First-principles data

Formula & Symmetry & Case & Theory & Result \\
\hline
SrOs2O6 & P-31m & (10-11) surface, 6.8 Å film & MACE-MPA-0+D3(BJ) (machine-learned potential) & surface energy 1.0 J/m2 \\
Ag$_2$CdS$_3$SeSn & Cm, #8 & - & DFT-PBEsol & formation energy -0.3 eV/atom \\